monoclinic Cu$_2$CdSiSe$_3$Te [No. 8]
functional: DFT (r2SCAN)
harmonic mean of the directional hole effective masses: 0.270 m_0

trigonal MoRuIrO$_6$ [No. 156]
functional: PET-OMat-S (machine-learned potential)
C$_{44}$: 151.9 GPa
Poisson's ratio (Voigt–Reuss–Hill average): 0.307
polycrystalline longitudinal sound velocity: 6.883 km s⁻¹
transverse sound velocity v$_t$ of the polycrystalline aggregate: 3.633 km s⁻¹
Debye temperature from elastic constants: 562.1 K

In3GaAlSb5 [Cm]
functional: TM
remark: doubtful: the cell isn't fully relaxed
theoretical electronic band gap: 0.38 eV

rhombohedral ordered Hg$_{0.2}$Cd$_{0.8}$S$_{0.2}$Te$_{0.8}$ [No. 160]
functional: r2SCAN+D3(BJ)
conduction-band effective mass: 0.06 m_0

trigonal Zr$_2$PtS$_2$Se$_4$ [No. 156]
functional: rVV10
lowest zone-center optical phonon frequency (negative if imaginary): 24.13 cm-1

hexagonal YHfPt$_4$Si$_2$ [No. 187], lattice parameters set to YHfPt$_4$Ga$_2$ values
functional: hybrid DFT (HSE06)
theoretical electronic band gap: 0.00 eV

orthorhombic Cu$_2$CdVS$_2$Se$_2$ [No. 42]
functional: MS-PBEl
density of states N(E) averaged over approximately E$_F$ ± 0.2 eV: 0.354 states/eV per atom
spin polarisation near the Fermi level: 95.56 %
maximum spin magnetic moment on a single atom: 1.446 μ_B

monoclinic B$_4$N$_3$P [No. 6]
functional: PET-MAD-S 1.6+D3(BJ) (machine-learned potential)
remark: without LO-TO splitting
highest optical phonon frequency at Γ: 1116 cm-1

NbAuLi [Cmme], at 3 GPa
functional: DFT (r2SCAN)
density of states N(E) averaged over approximately E$_F$ ± 0.2 eV: 0.461 states/eV per atom

cubic MnNi$_2$ [No. 227]
functional: r2SCAN+rVV10
remark: not the ground state
density of states N(E) averaged over approximately E$_F$ ± 0.2 eV: 0.778 states/eV per atom
spin polarisation near the Fermi level: -60.67 %
maximum spin magnetic moment on a single atom: 4.007 μ_B

rhombohedral B$_4$AlP$_3$As$_2$ [No. 160]
functional: PET-MAD-S 1.6 (machine-learned potential)
lowest zone-center optical phonon frequency (negative if imaginary): 88.67 cm-1

hexagonal sodium hexafluorohafnate(IV) [No. 189]
functional: DFT (r2SCAN)
remark: doubtful: two programs disagree under PBEsol
harmonic mean of the directional hole effective masses: 5.406 m_0

B2 ruthenium monoaluminide [No. 221], +3% [001]/[110] shear strain
functional: DFT (r2SCAN)
remark: without LO-TO splitting
highest optical phonon frequency at Γ: 344 cm-1

elpasolite Cs$_2$KAlF$_6$
functional: DFT (r2SCAN)
Poisson's ratio (Voigt–Reuss–Hill average): 0.285
polycrystalline longitudinal sound velocity: 4.120 km s⁻¹
transverse sound velocity v$_t$ of the polycrystalline aggregate: 2.260 km s⁻¹
Debye temperature from elastic constants: 289.5 K

trigonal CsLaSe$_2$ [No. 164]
functional: MS0
E$_f$: -1.92 eV/atom

rhombohedral Na$_2$Li$_2$BaP$_2$ [No. 166]
functional: PET-OMAD-S (machine-learned potential)
cell volume per atom: 21.9 Å³ per atom

Co4Ni2Pt3 [C2/m]
functional: SOGGA11
cell volume per atom: 13.1 Å³ per atom

Mg3HfPd4 [P4/mmm]
functional: BLYP
remark: doubtful: it includes the strain energy of another functional's geometry
E$_f$: -0.77 eV/atom

tetragonal CaPt$_2$GaGe [No. 107]
functional: DFT-PBEsol
E$_f$: -0.79 eV/atom

CaMg3Rh4N4 [I4/mmm]
functional: DFT-PBEsol
density of states N(E) averaged over approximately E$_F$ ± 0.4 eV: 0.487 states/eV per atom
G$_{VRH}$: 67.45 GPa
Hill Young's modulus E$_H$: 174.6 GPa
maximum zone-centre phonon frequency ω$_{max}$ of the modelled cell: 799.0 cm-1
ΔE$_{mix}$ vs. P4/mmm CaRhN and P4/mmm MgRhN: 39.62 meV/atom
Poisson's ratio (Voigt–Reuss–Hill average): 0.295

tetragonal TaPt [No. 129], +3% biaxial strain parallel to (100), zero out-of-plane strain
functional: hybrid DFT (HSE06)
theoretical electronic band gap: 0.00 eV
expt.: unstrained TaPt (phase not stated): band gap 0 eV (a metal, no gap)

RhCu3 [P-6m2]
functional: mBEEF
density of states N(E) averaged over approximately E$_F$ ± 0.2 eV: 0.680 states/eV per atom
average electron speed at the Fermi level: 4.612 10⁵ m/s

cubic Cs$_2$CdSnCl$_6$ [No. 225]
functional: DFT-PBEsol
static dielectric constant: 18.2

ZrPd2Zn3 [P4mm], on the lattice of TiPd2Zn3
functional: DFT (r2SCAN)
average nearest-neighbor distance: 2.635 Å
average Zr-site bond length (14 nearest neighbors): 2.940 Å